Calculated properties

r²SCAN run on Na2MgMnSe4 (space group C2/m) finished: atomic volume = 21.6 A^3/atom